Simulation summary

* amorphous In-Ga-Zn oxide (In:Ga:Zn = 2:1:1), O atom (bonded to 1 In and 3 Zn; 3.19 Å from the defect) at an O vacancy (charge +2; the missing O was bonded to 1 In, 1 Ga and 2 Zn; nearest metals Zn at 1.9 Å, Ga at 2.0 Å, In at 2.0 Å, Zn at 2.7 Å and Zn at 3.7 Å): r2SCAN (remark: not checked against measurements; a learned potential made the glass; includes a lasting rearrangement of the glass; without the cell's charged background, about 0.2 eV higher per unit of positive charge; with the core hole its sign may differ) O 1s binding energy shift in the initial-state approximation, relative to the O mean in the pristine film -0.08 eV, initial-state oxygen 1s core-electron binding energy minus that of the same atom without the defect 0.01 eV